Calculated properties

an ALD cycle of NiCp2 then H2O depositing Ni thermally on Ni(111) (doses: 10 Pa for 2 s then 100 Pa for 10 s, with 5 s purges) was studied in a mean-field microkinetic model on r2SCAN+rVV10//rev-vdW-DF2 (worse than guessing on published processes) (remark: this model missed its lab check; the model has no sink for the precursor's carbon, so any that stays limits growth; self-limited growth, with solid NiO favoured), where its net growth per cycle of nickel at a deposition temperature of 300 °C equals 1.8 atoms/nm².
Within a mean-field microkinetic model on r2SCAN+rVV10//rev-vdW-DF2 (worse than guessing on published processes), thermal Ni(CO)4–SiCl4–H2 ALD of NiSi onto a NiSi(010) slab terminated by both Ni and Si (axes b < a < c) (doses: 10 Pa for 2 s then 100 Pa for 10 s then 100 Pa for 10 s, with 5 s purges) (remark: this model missed its lab check; growth from the precursor alone may be false; the model has no sink for the precursor's carbon, so any that stays limits growth; saturation is unsure, as dense layers rebuild the surface; unlimited, CVD-like growth from an endless supply of gas, off the film's composition) is found to have a net growth per cycle of nickel at a deposition temperature of 100 °C of 5.7 atoms/nm² and a net growth per cycle of silicon at a deposition temperature of 100 °C of 0.00 atoms/nm².